{"compound": "Si: silicon with 2 Pd and 1 H added, in charge state +1, structure 9fdef4", "method": "PBEsol", "energy difference ΔE with respect to the starting configuration [eV]": 0.38}